Calculations on Au interstitial in a-HfO2 (defect charge +1, E_F at mid-gap, mean over cells (lowest-energy site in each)) with DFT-r2SCAN (remark: not checked against measurements; a learned potential made the glass) yield a solution energy (against bulk Au) of 2.05 eV and a solution energy (against a free Au atom) of -1.38 eV.
Calculations on Mg_Ti in tetragonal TiTaN2 (titanium tantalum nitride) (I4_1/amd) (ordered alloy) with DFT-r2SCAN (remark: not checked against measurements) yield a solution energy (against bulk Mg and bulk Ti) of 0.62 eV.
Calculations on Sn_i in orthorhombic RhSi (rhodium silicide) (Pnma) with PBEsol on r2SCAN geometries (remark: not checked against measurements; it pushes an atom of Si off its site) yield a solution energy (against bulk Sn) of 3.54 eV.
With DFT-r2SCAN, we obtain for Ga_Mo in hexagonal MoP (molybdenum phosphide) (P-6m2) (rich limits from the elemental reference phases or the onset of spontaneous vacancy formation, neglecting secondary compound phases) (remark: not checked against measurements) a solution energy (Mo-rich, Ga from bulk Ga) of 3.60 eV and a solution energy (P-rich, Ga from bulk Ga) of 2.19 eV.
With DFT-r2SCAN, we obtain for interstitial P in MoN (Pnma) (most stable site, P takes a site of N and pushes that atom out, P next to 6 Mo and 7 N, host N displaced off the lattice sites, P taken from P2 gas) (remark: not checked against measurements; the defect's cell may have distorted, which slightly raises its energy; the small cell strains the interstitial, raising its energy) a solution energy (without zero-point energy) of 3.60 eV and a solution energy (with zero-point energy) of 3.66 eV.
Calculations on interstitial In in NbSi2 (P6222) with DFT-r2SCAN (remark: not checked against measurements; it pushes an atom of Si off its site) yield a solution energy (against bulk In) of 4.68 eV.
With PBEsol on r2SCAN geometries, we obtain for La_Si in hexagonal TaSi2 (tantalum silicide) (P6_222) (rich limits from the elemental reference phases or the onset of spontaneous vacancy formation, neglecting secondary compound phases) (remark: not checked against measurements) a solution energy (Ta-rich, La from bulk La) of 4.16 eV and a solution energy (Si-rich, La from bulk La) of 5.03 eV.
With r2SCAN+rVV10 on rescaled r2SCAN geometries, we obtain for Br at a vacancy trap on the Ir sublattice of cubic IrAl intermetallic (Pm-3m) (Br coordinated by 8 Al and 5 Ir, vacancy formation energy included, Br from HBr releasing H2, removed Ir referenced to elemental Ir) (remark: not checked against measurements; the real crystal is probably full of vacancies, unlike this ideal one) a solution energy (without zero-point energy) of 6.76 eV and a solution energy (with zero-point energy from r2SCAN) of 6.75 eV.
Calculations on N at a vacancy trap on the Ti sublattice of hexagonal TiB2 (titanium boride) (P6/mmm) (N adjacent to 2 B, relative to the defect-free crystal and gas-phase N2, pure Ti as reservoir for the removed Ti) with r2SCAN+rVV10 on rescaled r2SCAN geometries (remark: not checked against measurements) yield a solution energy (without zero-point energy) of 7.97 eV and a solution energy (with zero-point energy from r2SCAN) of 7.99 eV.
Calculations on Ge_Ta in hexagonal Ta2AlC (tantalum aluminum carbide) (P6_3/mmc) with DFT-r2SCAN (remark: not checked against measurements) yield a solution energy (against bulk Ge and bulk Ta) of 4.19 eV.
With optB86b-vdW on r2SCAN geometries, we obtain for Co_Ru in cubic RuSi (ruthenium silicide) (Pm-3m) (remark: not checked against measurements; a structure wasn't relaxed in its final electronic state) a solution energy (against bulk Co and bulk Ru) of 0.84 eV.
Calculations on He at a vacancy trap on the Si sublattice of cubic CoSi2 (cobalt silicide) (Fm-3m) (V_Si-trapped He, 7 Si/6 Co coordination, V_Si formation counted, referenced to He(g) and pure Si) with DFT-r2SCAN (remark: not checked against measurements; a site further from the vacancy may bind it more) yield a solution energy (without zero-point energy) of 4.38 eV and a solution energy (with zero-point energy) of 4.50 eV.
With PBEsol on r2SCAN geometries, we obtain for Cr_W in tetragonal W2N (tungsten nitride) (I4_1/amd) (remark: not checked against measurements; the host's order may not be its lowest) a solution energy (against bulk Cr and bulk W) of -0.30 eV.
With RPBE on rescaled r2SCAN geometries, we obtain for interstitial Br in Al (Fm-3m) (most stable site, Br next to 4 Al, Br taken from Br2 gas) (remark: not checked against measurements; the small cell strains the interstitial, raising its energy) a solution energy (without zero-point energy) of 4.49 eV and a solution energy (with zero-point energy from r2SCAN) of 4.52 eV.
With optB86b-vdW on r2SCAN geometries, we obtain for Zr_Si in orthorhombic TiSi (titanium silicide) (Pnma) (remark: not checked against measurements) a solution energy (against bulk Zr and bulk Si) of 3.56 eV.
With RPBE on r2SCAN geometries, we obtain for Ir_Ta in trigonal Ta2C (tantalum carbide) (P-3m1) (remark: not checked against measurements) a solution energy (against bulk Ir and bulk Ta) of 1.81 eV.
Calculations on one H2O molecule in La2Si2O7 with an amorphous structure (site of lowest insertion energy in one supercell, nearest atom of the unperturbed glass 2 Å from its center, tightest contact H–O 1.51 Å) with r2SCAN on r2SCAN+rVV10 geometries (remark: not checked against measurements; a learned potential made the glass; bonds of the glass change; for the intact gas, which may also react with the glass) yield a solution energy (from the free gas, negative if bound) of -0.82 eV.
Calculations on Ag interstitial in a-Al3O3N (defect charge -1, E_F at mid-gap, mean over cells (lowest-energy site in each)) with DFT-r2SCAN (remark: not checked against measurements; a learned potential made the glass) yield a solution energy (against bulk Ag) of 3.58 eV and a solution energy (against a free Ag atom) of 0.71 eV.
Calculations on Rh interstitial in a-Sc2O3 (defect charge +3, E_F at mid-gap, mean over cells (lowest-energy site in each)) with HSE06 on r2SCAN geometries (remark: not checked against measurements; a learned potential made the glass) yield a solution energy (against a free Rh atom) of -2.06 eV.
With r2SCAN+rVV10 on r2SCAN geometries, we obtain for one Ni interstitial in FSG (SiOF) with 7% F (defect charge +2, E_F at mid-gap, mean over cells (lowest-energy site in each)) (remark: not checked against measurements; the glass is a bond-switching model) a solution energy (against bulk Ni) of 4.22 eV and a solution energy (against a free Ni atom) of -0.63 eV.
Calculations on Cd_Ru in cubic RuAl intermetallic (Pm-3m) with RPBE on r2SCAN geometries (remark: not checked against measurements) yield a solution energy (against bulk Cd and bulk Ru) of 1.15 eV.
With r2SCAN+rVV10 on r2SCAN geometries, we obtain for one excess Ta atom in organosilicate low-k dielectric (SiCOH) with 1/4 of bridges as CH2 (defect charge +1, E_F at mid-gap, mean over cells (lowest-energy site in each)) (remark: not checked against measurements; the glass is a bond-switching model) a solution energy (against bulk Ta) of 3.80 eV and a solution energy (against a free Ta atom) of -4.50 eV.
Calculations on Br at a vacancy trap on the N sublattice of cubic WN (tungsten nitride) (Pm-3m) (Br coordinated by 4 W and 8 N, vacancy formation energy included, Br referenced to Br2 gas and removed N to elemental N) with r2SCAN+rVV10 on rescaled r2SCAN geometries (remark: not checked against measurements; the small cell strains the trapped impurity, raising its energy) yield a solution energy (without zero-point energy) of 5.38 eV and a solution energy (with zero-point energy from r2SCAN) of 5.42 eV.
Calculations on Cu on Al's site in ScAl (Pm-3m) with PBEsol on r2SCAN geometries (remark: not checked against measurements) yield a solution energy (against bulk Cu and bulk Al) of 0.44 eV.